Calculated properties

When NiTa2Te5 (space group Cmcm) is calculated with r2SCAN+rVV10, the Ni 3d electron count per atom (filled states) is 8.9, the DOS-weighted average of E − E_F over occupied Ni 3d states is -2.12 eV, the Ta 5d electron count per atom (filled states) is 4.0, the DOS-weighted average of E − E_F over occupied Ta 5d states is -2.89 eV, the Te 5s electron count per atom (filled states) is 1.8 and the DOS-weighted average of E − E_F over occupied Te 5s states is -11.57 eV.

We ran r2SCAN on Pd3Sb2S2 (space group I213) and found that its Re(ε) at 633 nm is -2.4 and its imaginary permittivity ε″ at 633 nm is 17.

When the 121Sb Mössbauer spectrum of Y2SbP (space group R-3m) is calculated with r2SCAN+rVV10, the isomer shift at Sb nuclei (InSb standard) is 1.37 mm/s, the Sb Mössbauer quadrupole coupling constant e²qQ is 0.32 mm/s, the electric field gradient (EFG) V_zz at antimony nuclei is -0.74 ×10²¹ V/m² and the η_Q(Sb) is 0.00.

We ran r2SCAN on L21 InAu2Yb and found that its absorption cross section per particle volume (C_abs/V) for a small sphere immersed in water, 400 to 700 nm is 27 μm²/μm³ and its absorption cross section per particle volume (C_abs/V) for a small sphere immersed in water, 700 to 1350 nm is 1.8 μm²/μm³.

When IrYLaO6 (space group P-31c) is calculated with r2SCAN, the mean net atomic charge of La from Bader analysis is 2.26 e, the mean net atomic charge of Y from Bader analysis is 2.24 e, the mean net atomic charge of Ir from Bader analysis is 2.29 e and the mean net atomic charge of O from Bader analysis is -1.13 e.

When platinum(IV) bromide (space group P2/c) is calculated with r2SCAN+rVV10, the hole effective mass at 15° from the c axis is 1.0 mₑ, the b-axis hole effective mass is 1.9 mₑ and the effective hole mass along a direction tilted 15° from the normal to the b–c plane is 2.6 mₑ.

When Ni2CaSr (space group Amm2) is calculated with r2SCAN, the ħω_p (intraband, unscreened) is 3.11 eV, the smallest principal Drude plasma energy ħω_p is 2.51 eV, the lowest bulk plasmon energy is 7.23 eV, the localized surface plasmon resonance quality factor −ε_1/ε_2 at 633 nm is 0.04, the solar absorptance at zero transmittance is 49 % and the visible transmittance T_vis at a film thickness of 10 nm is 31 %.

We ran r2SCAN+rVV10 on La6Sb3AsSe2 (space group C2/m) and found that its K_0 is 65 GPa.

When RuSe2Br6 (space group C2/m) is calculated with r2SCAN+rVV10, the formation enthalpy is -0.23 eV atom⁻¹.

We ran r2SCAN on In2ZnRh2 (space group Immm) and found that its electric field gradient (EFG) V_zz at indium nuclei is -8.98 ×10²¹ V/m², its η_Q(In) is 0.46, its abs(C_Q) for In is 168 MHz and its position of the highest-frequency peak in the indium NQR spectrum is 27.4 MHz.

When AlCaBa2Si2 (space group Ibam) is calculated with r2SCAN, the PDOS(E_F) of barium 5d orbitals per eV per atom of Ba is 0.80, the PDOS(E_F) of calcium 3d orbitals per eV per atom of Ca is 0.32, the PDOS(E_F) of aluminum 3p orbitals per eV per atom of Al is 0.15 and the PDOS(E_F) of silicon 3p orbitals per eV per atom of Si is 0.11.

When Ca2Co3O8 (space group P63mc) is calculated with HSE06, the theoretical band gap is 2.15 eV.

When Ag2TeSeS2 (space group Cmc21) is calculated with r2SCAN+rVV10, the hole mass along the a-axis is 0.65 mₑ, the effective hole mass along the crystallographic c axis is 1.6 mₑ and the b-axis hole effective mass is 1.9 mₑ.

We ran r2SCAN on TlZr (space group P4/mmm) and found that its plasma frequency ω_p is 5.37 eV, its v_F,rms is 6.51 ×10⁵ m/s, its ρ_0 × λ is 11.9 ×10⁻¹⁶ Ω m², its smallest intraband plasma frequency is 4.08 eV, its maximum plasma frequency is 5.91 eV and its resistivity–mean free path product along the best axis is 9.98 ×10⁻¹⁶ Ω m².

When InFeBa2O5 (space group Imma) is calculated with r2SCAN+U, the electron effective mass m_n* (density of states) is 0.45 mₑ, the effective density of states at the conduction band edge at 300 K is 7.6e+18 cm⁻³, the ΔE to next CB (same spin) is 0.23 eV, the m_h is 0.75 mₑ, the hole density-of-states effective mass is 1.9 mₑ and the valence band effective density of states N_v at 300 K is 6.8e+19 cm⁻³.

We ran r2SCAN+U shifted to the HSE06 gap on MnInO3 (space group P-1) and found that its photon energy at which the direct absorption coefficient reaches 1 μm⁻¹ is 3.26 eV, its theoretical E_onset − E_g is 0.16 eV, its photon energy at which the direct absorption coefficient reaches 10 μm⁻¹ is 4.36 eV, its 589 nm absorption coefficient due to k-conserving transitions is 0.00 per μm and its ideal PCE at 0.5 μm absorber thickness (direct transitions only) is 2.2 %.